Calculated properties

compound; theory; remark; enthalpy of TS 2 of 2 at 298 K relative to the separated reactants, doublet surface [kJ/mol]
ReF6 + AlH3 → ReHF5 + AlH2F (gas-phase ligand exchange); r2SCAN-D4//ωB97X-D3(BJ); "not checked against measurements; strong spin-orbit coupling is left out"; -104.1